First-principles data

Q: What does BLYP+U give for CuHg2TlSe4 (space group Cm)?
A: The theoretical E_g is 0.0 eV.

Q: What does PBEsol give for Ge2 In4 La2 Ni1 (space group I4/mmm)?
A: The theoretical E_g is 0.0 eV.

Task: estimate the MGGAC result for Mg5HgS4Se2 (space group P3m1) (-4.5% biaxial strain in the (11-20) plane).
Answer: theoretical E_g 2.1 eV

Q: What does B1WC give for Ga1 In2 N4 Sc1 (space group Cmmm)?
A: The theoretical E_g is 1.9 eV.

Task: estimate the WC result for Ru7Co (space group Fm-3m) (-0.8% biaxial strain in the (001) plane).
Answer: theoretical E_g 0.0 eV

Task: estimate the HSE06 result for Ag2 Al1 Cl6 Na1 (space group R3).
Answer: theoretical E_g 4.4 eV

Task: estimate the HSE06 result for Bi2 Cr2 Ra1 (space group I4/mmm).
Answer: theoretical E_g 0.0 eV

Task: estimate the PBEsol+DMFT result for HfTi2Cr2N5 (space group R-3m) (remark: not the ground state).
Answer: theoretical E_g 0.0 eV

Task: estimate the DD-RSH-CAM result for Ba2 Ga1 O6 Sb1 (space group Fm-3m).
Answer: theoretical E_g 3.1 eV

Task: estimate the LDA result for ordered Si0.5Ge0.25Sn0.25 (space group P2/m).
Answer: theoretical E_g 0.0 eV

Q: What does HSE06 give for Hg1 Se4 Sn2 Zn1 (space group P2/m)?
A: The theoretical E_g is 0.0 eV.

Task: estimate the HSE06 result for Ba2 Pb1 S3 (space group P-3m1) (P3m1 order with 17% unlike pairs).
Answer: theoretical E_g 2.0 eV